{"formula": "Si(100)-(2×1), with one NH2 and one H on each dimer, and every NH2 on the same side of the row", "case": "band of the wag of NH2 bonded to Si (mixed with the Si-N stretch of NH2 bonded to Si; 4 modes per cell), 1.2 nm² cell", "xc": "r²SCAN+rVV10", "intensity-weighted average harmonic wavenumber [1/cm]": 528, "vibrational wavenumber in the harmonic approximation with hydrogen exchanged for deuterium [1/cm]": 428}